When the (100) surface of VPd5Au2 (space group No. 139) (slab thickness = 3.9 Å) is calculated with hybrid DFT (HSE06), the work function is 4.91 eV.
We ran DFT (LDA) on the (100) surface of IrRh2Co4 (space group No. 12) (slab thickness = 12.7 Å) and found that its work function is 4.78 eV.
We ran DFT (r2SCAN) on the (001) surface of BaPdSn (space group P213) (3.5 Å film) and found that its work function is 3.53 eV.
We ran DFT (PBEsol) on the (010) surface of BaAg (space group No. 62) (slab thickness = 9.7 Å) and found that its work function is 2.60 eV.
When the (11-20) surface of WMoAl2N4 (space group No. 156) (slab thickness = 7.5 Å) is calculated with DFT (PBEsol), the work function is 3.89 eV.
When the (11-20) surface of Hf2ZrTiN4 (space group P3m1) (6.2 Å film) is calculated with DFT (PBEsol), the work function is 3.83 eV.
When the (10-10) surface of IrRh2NiAl4 (space group R-3m) (3.6 Å film) is calculated with r2SCAN+rVV10, the work function is 4.54 eV.
When the (110) surface of Ni3AgAl4 (space group No. 123) (slab thickness = 4.1 Å) is calculated with DFT (r2SCAN), the work function is 4.73 eV.
When the (110) surface of MgTi2Mo (space group No. 123) (slab thickness = 11.4 Å) is calculated with DFT (PBEsol), the work function is 4.30 eV.
When the (10-10) surface of ScTiNi (space group No. 189) (slab thickness = 3.6 Å) is calculated with hybrid DFT (HSE06) (remark: doubtful), the work function is 2.88 eV.
When the (11-20) surface of V3Cr4 (space group No. 160) (slab thickness = 8.1 Å) is calculated with hybrid DFT (HSE06), the work function is 4.87 eV.
When the (10-10) surface of WPt5 (space group R32) (5.5 Å film) is calculated with DFT (LDA), the work function is 5.19 eV.
When the (11-20) surface of Ag2CuAl2 (space group R3m) (5.7 Å film) is calculated with DFT (PBEsol), the work function is 4.34 eV.
When the (100) surface of MgY4Te5 (space group I4/m) (9.6 Å film) is calculated with DFT (LDA), the work function is 3.19 eV.
We ran DFT (LDA) on a (111) slab of Y2Ni6B (with a thickness of about 9 Å, orientation given in the ordered crystal's own axes) (remark: doubtful) and found that its work function is 3.93 eV.
We ran r2SCAN+rVV10 on the (100) surface of PdNi4Cu4 (space group No. 139) (slab thickness = 7.6 Å) and found that its work function is 4.48 eV.